{"compound": "C₁₂H₁₆MoO₆S₄", "space_group": "#2", "method": "r2SCAN+rVV10", "E_hull [meV per atom]": 285, "crystal binding energy relative to isolated atoms [eV/atom]": 4.56, "calculated density [g/cm^3]": 2.01}
{"compound": "LaMg2Pd4Al", "space_group": "R-3m", "method": "DFT (r2SCAN)", "distance between the nearest palladium and aluminum atoms [Å]": 2.53, "distance between the nearest magnesium and palladium atoms [Å]": 2.63, "distance between the nearest lanthanum and palladium atoms [Å]": 3.16}
{"compound": "LiSr₂CoN₂", "space_group": "#136", "method": "DFT (r2SCAN)", "⟨q_Bader⟩(Li) [e]": 0.86, "⟨q_Bader⟩(Sr) [e]": 1.39, "⟨q_Bader⟩(Co) [e]": -0.01, "⟨q_Bader⟩(N) [e]": -1.82}
{"compound": "orthorhombic perovskite HoGaO₃", "method": "DFT (r2SCAN)", "remark": "4f levels left out", "calculated band gap [eV]": 4.79}
{"compound": "CoFeSe2", "space_group": "P-4m2", "method": "r2SCAN+rVV10", "distance between the nearest cobalt and selenium atoms [Å]": 2.41, "distance between the nearest iron and selenium atoms [Å]": 2.41}
{"compound": "Pb₂USe₄", "space_group": "#55", "method": "r2SCAN+rVV10", "occupation n_4p per Se atom": 4.5, "band center ε_4p − E_VBM of occupied Se states [eV]": -2.62}
{"compound": "C₁₀H₂₄ClGaN₂O₂", "space_group": "#2", "method": "r2SCAN+rVV10", "m*_h,∥c [m_e]": 2.2}
{"compound": "Mn₂Co", "space_group": "#139", "method": "DFT (r2SCAN)", "imaginary part of the interband dielectric function at 3 eV": 19, "imaginary part of the interband dielectric function at 5 eV": 7.9}
{"compound": "PdAu₃Zn₂", "space_group": "#12", "method": "DFT (r2SCAN)", "occupation n_4d per Pd atom": 9.6, "barycentre of the filled part of the Pd 4d band referenced to the Fermi energy [eV]": -2.62, "occupation n_5d per Au atom": 9.8, "barycentre of the filled part of the Au 5d band referenced to the Fermi energy [eV]": -4.65, "occupation n_3d per Zn atom": 10, "barycentre of the filled part of the Zn 3d band referenced to the Fermi energy [eV]": -7.54}
{"compound": "Zn₂Ga₂Sn", "space_group": "#139", "method": "DFT (r2SCAN)", "width of the hyperbolic frequency range [eV]": 0.00, "mean interband ε″ (800–2500 nm)": 76}
{"compound": "Zn₂Ga₆Al", "space_group": "#146", "method": "DFT (r2SCAN)", "unscreened intraband plasma energy [eV]": 7.30, "minimum unscreened ħω_p over polarizations [eV]": 6.93, "position of the lowest plasmon resonance [eV]": 13.63, "−ε′/ε″ (633 nm)": 1.5, "percentage of solar radiation absorbed by an opaque slab [%]": 14, "visible light transmission (VLT) through a 10 nm film [%]": 10}
{"compound": "CoPt(NH₃)₄(C₂O₄)₂·4H₂O", "space_group": "#23", "method": "r2SCAN+U+rVV10", "calculated density [g/cm^3]": 2.51}